First-principles data

Q: What does DFT (LDA) give for Si-substituted anatase TiO₂ (3 Si on Ti sites per 8 formula units) (SG P2, 1 SQS cell, unstressed, ideal-anatase axes a ≤ b) (remark: the same calculation in r2SCAN+rVV10 missed its lab check)?
A: The ω_soft (E ∥ a) is 359 1/cm, the polar soft-mode frequency ω_SM along b is 359 1/cm, the soft phonon frequency for polarization along c is 227 1/cm, the soft-mode share of the a-axis lattice permittivity is 0.12, the soft-mode share of the b-axis lattice permittivity is 0.12 and the relative contribution of the soft mode to the lattice dielectric constant along c is 0.17.

Task: estimate the DFT (LDA) result for perovskite-type SrTiO₃ with 2 Nd and 1 vacancy, both on the Sr sublattice, per 4 formula units (most stable configuration found, fully relaxed, monoclinic Cm, pseudocubic a ≤ b ≤ c) (remark: the same calculation in r2SCAN+rVV10 missed its lab check; the cell is polar, so this may be a frozen ferroelectric's response; omits the quantum motion that keeps real SrTiO3 non-polar).
Answer: ω_soft (E ∥ a) 72 1/cm, polar soft-mode frequency ω_SM along b 51 1/cm, soft phonon frequency for polarization along c 51 1/cm, soft-mode share of the a-axis lattice permittivity 0.36, soft-mode share of the b-axis lattice permittivity 0.38 and relative contribution of the soft mode to the lattice dielectric constant along c 0.16

Task: estimate the DFT-PBEsol result for rock-salt MgO with 4 Be for Mg in 16 formula units (one quasi-random cell, (001) film at -2% biaxial strain, space group P1, pseudocubic axes a ≤ b) (remark: the same calculation in r2SCAN+rVV10 missed its lab check; r2SCAN+rVV10 missed a lab check of how strain shifts anatase's soft mode).
Answer: ω_soft (E ∥ a) 390 1/cm, polar soft-mode frequency ω_SM along b 390 1/cm, soft phonon frequency for polarization along c 246 1/cm, soft-mode share of the a-axis lattice permittivity 0.13, soft-mode share of the b-axis lattice permittivity 0.12 and relative contribution of the soft mode to the lattice dielectric constant along c 0.10

Task: estimate the DFT-PBEsol result for TiO₂ in its rutile form ((110) film strained 25% of the way to the lattice of MoO2, space group Imma, the ideal rutile cell's axes a ≤ b) (remark: the same calculation in r2SCAN+rVV10 missed its lab check; r2SCAN+rVV10 missed a lab check of how strain shifts anatase's soft mode; undoped rutile TiO2 comes out much too soft).
Answer: ω_soft (E ∥ a) 103 1/cm, polar soft-mode frequency ω_SM along b 103 1/cm, soft phonon frequency for polarization along c 91 1/cm, soft-mode share of the a-axis lattice permittivity 0.16, soft-mode share of the b-axis lattice permittivity 0.16 and relative contribution of the soft mode to the lattice dielectric constant along c 0.25

Q: What does DFT-PBEsol give for a SrTiO₃–CaHfO₃ perovskite superlattice with (110) orientation (1 and 1 cation planes in turn, stress-free, space group Ccc2, pseudocubic axes a ≤ b) (remark: the same calculation in r2SCAN+rVV10 missed its lab check; the cell is polar, so this may be a frozen ferroelectric's response; omits the quantum motion that keeps real SrTiO3 non-polar)?
A: The ω_soft (E ∥ a) is 85 1/cm, the polar soft-mode frequency ω_SM along b is 85 1/cm, the soft phonon frequency for polarization along c is 124 1/cm, the soft-mode share of the a-axis lattice permittivity is 0.11, the soft-mode share of the b-axis lattice permittivity is 0.11 and the relative contribution of the soft mode to the lattice dielectric constant along c is 0.11.

Task: estimate the DFT (LDA) result for the anatase polymorph of TiO₂ with 2 O-site vacancies and substitution of 2 Ti by Pb per 8 formula units (lowest-energy arrangement identified, zero stress, space group P1̄, ideal anatase cell setting with a ≤ b) (remark: the same calculation in r2SCAN+rVV10 missed its lab check; the anatase cell is probably only metastable).
Answer: ω_soft (E ∥ a) 187 1/cm, polar soft-mode frequency ω_SM along b 80 1/cm, soft phonon frequency for polarization along c 102 1/cm, soft-mode share of the a-axis lattice permittivity 0.13, soft-mode share of the b-axis lattice permittivity 0.24 and relative contribution of the soft mode to the lattice dielectric constant along c 0.16

Q: What does DFT (LDA) give for a SrTiO₃–LaAlO₃ perovskite superlattice with (111) orientation (2/2 cation monolayers per period, unstressed, P1 phase, a ≤ b ≤ c in pseudocubic notation) (remark: the same calculation in r2SCAN+rVV10 missed its lab check; functionals give different space groups; the cell is polar, so this may be a frozen ferroelectric's response; omits the quantum motion that keeps real SrTiO3 non-polar)?
A: The ω_soft (E ∥ a) is 38 1/cm, the polar soft-mode frequency ω_SM along b is 152 1/cm, the soft phonon frequency for polarization along c is 36 1/cm, the soft-mode share of the a-axis lattice permittivity is 0.12, the soft-mode share of the b-axis lattice permittivity is 0.22 and the relative contribution of the soft mode to the lattice dielectric constant along c is 0.16.

Q: What does DFT-PBEsol give for rocksalt MgO with 2 Mg replaced by Be in a supercell of 16 formula units (epitaxial (111) film, in-plane biaxial strain of -2%, single quasirandom supercell with P1 symmetry, a ≤ b ≤ c in pseudocubic notation) (remark: the same calculation in r2SCAN+rVV10 missed its lab check; r2SCAN+rVV10 missed a lab check of how strain shifts anatase's soft mode)?
A: The ω_soft (E ∥ a) is 379 1/cm, the polar soft-mode frequency ω_SM along b is 468 1/cm, the soft phonon frequency for polarization along c is 387 1/cm, the soft-mode share of the a-axis lattice permittivity is 0.10, the soft-mode share of the b-axis lattice permittivity is 0.13 and the relative contribution of the soft mode to the lattice dielectric constant along c is 0.26.

Q: What does DFT-PBEsol give for a periodic anatase TiO₂/SiO₂ (001) heterostructure (3 and 1 cation planes in turn, stress-free, space group C2, the ideal anatase cell's axes a ≤ b) (remark: the same calculation in r2SCAN+rVV10 missed its lab check)?
A: The ω_soft (E ∥ a) is 371 1/cm, the polar soft-mode frequency ω_SM along b is 371 1/cm, the soft phonon frequency for polarization along c is 429 1/cm, the soft-mode share of the a-axis lattice permittivity is 0.12, the soft-mode share of the b-axis lattice permittivity is 0.12 and the relative contribution of the soft mode to the lattice dielectric constant along c is 0.68.

Q: What does r2SCAN+rVV10 give for rutile TiO₂ with 2 La_Ti and 1 V_O per 8-f.u. cell (lowest-energy config. found, fully strained (101) epi film on SnO₂, SG P1, ideal rutile a, b, c axes) (remark: this method missed its lab check; the rutile cell is probably only metastable; the rutile cell is partly reconstructed; for one orientation of the dopants; r2SCAN+rVV10 missed a lab check of how strain shifts anatase's soft mode; undoped rutile TiO2 comes out much too soft)?
A: The ω_soft (E ∥ a) is 167 1/cm, the polar soft-mode frequency ω_SM along b is 103 1/cm, the soft phonon frequency for polarization along c is 206 1/cm, the soft-mode share of the a-axis lattice permittivity is 0.15, the soft-mode share of the b-axis lattice permittivity is 0.13 and the relative contribution of the soft mode to the lattice dielectric constant along c is 0.13.

Q: What does DFT-PBEsol give for a SrTiO₃–BaZrO₃ perovskite superlattice with (110) orientation (1 and 1 cation planes in turn, stress-free, space group Fmm2, pseudocubic axes a ≤ b) (remark: the same calculation in r2SCAN+rVV10 missed its lab check; the cell is polar, so this may be a frozen ferroelectric's response; omits the quantum motion that keeps real SrTiO3 non-polar)?
A: The ω_soft (E ∥ a) is 139 1/cm, the polar soft-mode frequency ω_SM along b is 139 1/cm, the soft phonon frequency for polarization along c is 125 1/cm, the soft-mode share of the a-axis lattice permittivity is 0.12, the soft-mode share of the b-axis lattice permittivity is 0.12 and the relative contribution of the soft mode to the lattice dielectric constant along c is 0.45.

Task: estimate the r2SCAN+rVV10 result for perovskite-type CaZrO₃ ((111) epitaxial film at a biaxial misfit strain of 0%, P21/c phase, pseudocubic axes chosen so that a ≤ b ≤ c) (remark: this method missed its lab check; r2SCAN+rVV10 missed a lab check of how strain shifts anatase's soft mode).
Answer: ω_soft (E ∥ a) 85 1/cm, polar soft-mode frequency ω_SM along b 178 1/cm, soft phonon frequency for polarization along c 178 1/cm, soft-mode share of the a-axis lattice permittivity 0.63, soft-mode share of the b-axis lattice permittivity 0.14 and relative contribution of the soft mode to the lattice dielectric constant along c 0.14